| compound | symmetry | system | theory | remark | result |
|---|---|---|---|---|---|
| H-terminated Si(100)-(2×1) (one H per dimer atom) | - | Si atom (in SiH2; bonded to 2 H, and to 2 Si of the surface) of reacted SiH2 (inserted into a surface Si-Si bond), adsorption density 0.85 nm⁻² | r2SCAN ΔSCF on r2SCAN+rVV10 geometries | its lab check passed, but had no case like this; other products may be lower | BE(Si 2p3/2) relative to E_vac of the surface prior to adsorption (single-line experimental calibration) 104.45 eV; Si 2p3/2 BE shift from the substrate signal 0.60 eV; Si 2p3/2 XPS shift due to initial-state effects, measured from the substrate's own peak -0.13 eV; Si 2p3/2 XPS shift due to final-state effects, measured from the substrate's own peak 0.73 eV |
| gas-phase ion-pair formation e⁻ + IrCp(CNMe) → Ir(CNMe)⁺ + Cp⁻ + e⁻ | - | CNMe: methyl isocyanide | ωB97M-V//ωB97X-D3(BJ) | not checked against measurements; a ground state's spin is unsure | thermodynamic threshold (T = 0 K) 8.52 eV |
| HfN | Fm-3m | randomly placed W atoms on Hf sites, 2.9 per 100 lattice sites, or 6% of the Hf sites, atoms at rest, averaged over directions | r2SCAN + Kubo-Greenwood on PBEsol geometries | not checked against measurements | residual electrical resistivity 23.0 micro-ohm cm; ratio of residual resistivity ρ0 to defect content 8.0 μΩ cm per % of sites |
| Ga-Zn-O in the amorphous phase (Ga:Zn at. ratio 1:2) | - | O atom (of a hydroxyl; neighbours Zn at 2.00 Å (which has 4 O), Zn at 2.06 Å (4 O), Zn at 2.08 Å (4 O); H at 0.970 Å; 0.97 Å from the defect) at interstitial H (charge -1; as a hydroxyl; nearest metals Zn at 2.4 Å, Ga at 2.5 Å, Zn at 2.5 Å, Zn at 2.5 Å and Ga at 3.0 Å) | LAK on r2SCAN geometries | such values missed their lab check; a learned potential made the glass; metals trap two of the electrons, and in HSE06 such forms are almost never as stable as charge +1 | ¹⁷O C_Q -6.61 MHz; asymmetry ηQ of the quadrupole coupling tensor 0.30 |
| detachment of one carbon atom from a C4* star to form CCC* and C* on Al3Ta(110) with Al termination | - | star-C4: three bare carbon atoms around a fourth | harmonic transition-state theory on r2SCAN+rVV10//rev-vdW-DF2 | the same calculation in rev-vdW-DF2 missed its lab check on barriers | log10 of the forward rate constant in s⁻¹ at 200 °C 1.1; log10 of the forward rate constant in s⁻¹ at 300 °C 3.2; log10 of the forward rate constant in s⁻¹ at 400 °C 4.7; base-10 logarithm of the per-site reverse rate constant in s⁻¹ at 300 °C and unit coverages -1.7 |
| reaction [Ru(H2O)6]³⁺ + C7H4O3²⁻ ⇌ [Ru(C7H4O3)(H2O)4]⁺ + 2 H2O in aqueous solution | - | ligand, in any protonation state: salicylate | PBE0-D3(BJ)/SMD//B3LYP-D4 with no outer waters | the same calculation in ωB97M-V/SMD missed its lab check; the method's mean absolute error on like measurements is 8.8 log units | log₁₀ K_bind (25 °C) 40.3 |
| rock-salt LaSe | Fm-3m, #225 | - | r2SCAN + Boltzmann transport with electron-phonon scattering | this method missed its lab check; without dispersion, so weakly bound layers or chains may lie too far apart | electron-phonon resistivity ρe-ph at T = 295 K 22.6 micro-ohm cm; EMFP at 295 K (ρλ product / phonon-limited resistivity) 5.45 nm |
| isolated neutral H–Rb diatomic system | - | for the lowest-energy unrestricted determinant found | scalar-relativistic r2SCAN | - | mean-square total spin ⟨S²⟩ at a distance of 1.2 Å 0.00; mean-square total spin ⟨S²⟩ at a distance of 1.3 Å 0.00; mean-square total spin ⟨S²⟩ at a distance of 1.4 Å 0.00; mean-square total spin ⟨S²⟩ at a distance of 1.5 Å 0.00; mean-square total spin ⟨S²⟩ at a distance of 1.6 Å 0.00; mean-square total spin ⟨S²⟩ at a distance of 1.8 Å 0.00 |